Computed values

compound  space group  system  method  remark  result
silicon-I  -  defect pair of the C interstitial and a substitutional C impurity, charge -1, spin 1/2, about C2v symmetry, nucleus: Si with 1 C at 1.85 Å and 3 Si at 2.34 to 2.43 Å, 2.77 Å from the atom with the most spin, mean of 2 alike  HSE06 hybrid DFT  -  spin density integrated over the atom's Voronoi cell 0.040 electrons; integrated s spin density inside the atomic PAW sphere 0.014 electrons; PAW-sphere p spin population of the atom 0.016 electrons; integrated d spin density inside the atomic PAW sphere 0.002 electrons
m-hafnium oxide  -  Cu replacing Hf, charge 0, spin 1/2, about C1 symmetry, nucleus: Hf with 7 O at 2.04 to 2.24 Å, 2.09 Å from the atom with the most spin  r2SCAN on HSE06 geometries  a lower, rearranged state exists  spin density integrated over the atom's Voronoi cell -0.009 electrons
4H-silicon carbide  P63mc  Ni interstitial, 4H polytype, charge +2, spin 1, about C3v symmetry, nucleus: Si with 4 C at 1.79 to 1.98 Å and 1 Ni at 2.15 Å, 2.15 Å from the atom with the most spin, mean of 3 alike  DD-PBE0 on HSE06 geometries  -  spin density integrated over the atom's Voronoi cell 0.015 electrons